Formula	Symmetry	Theory	Energy relative to the composition-weighted average of HfZr2Se6 and HfZr2S6 in their P-31m forms [meV per atom]
HfZr2Se3S3	#1	rev-vdW-DF2	2.944